First-principles data

[DFT-PBEsol] MgNb2Pt4Zn (space group R-3m, #166): formation enthalpy = -0.51 eV atom⁻¹
[DFT-HSE06] vanadium dioxide(R), +2.4% uniaxial strain along [110]: maximum local spin moment = 1.028 Bohr magnetons
[PET-OMAD-S (machine-learned potential)] Hf3TiRh4Si4 (space group Pm, #6): volume per atom = 15.1 Å³/atom
[r2SCAN+SOC] EuPd2Si2 (space group P4/nmm, #129): magnetic moment = 1.36 μB per atom
[mBJ] CsICl6 (space group R-3, #148), -4.5% biaxial strain in the (0001) plane (remark: doubtful): harmonic average of the effective mass of holes over crystal directions = 3.325 mₑ
[DFT-HSE06] Ba2CdS3 (space group P-3m1): formation enthalpy = -1.67 eV atom⁻¹
[DFT-HSE06] SrAg2Te2 (space group P-3m1, #164): formation enthalpy = -0.90 eV atom⁻¹
[DFT-r2SCAN] V2Cu (space group Fmmm), +2.4% biaxial strain in the (001) plane: volume per atom = 13.0 Å³/atom
[PBE0-1/3] Ga8AsP3Sb4 (space group C2), on the lattice of Al8AsP3Sb4: theoretical minimum vertical band gap = 2.485 eV
[DFT-PBEsol] NiAg2CuSn2 (space group Immm, #71): volume per atom = 17.4 Å³/atom
[DFT-PBEsol] La4FeAg2 (space group C2/m, #12), at 6 GPa: density of states within about 0.2 eV of the Fermi energy = 0.925 states/eV per atom
[DFT-PBEsol] BaCu2O2 (space group I4_1/amd, #141), +3% biaxial strain in the (110) plane, other dimensions held: theoretical minimum vertical band gap = 1.440 eV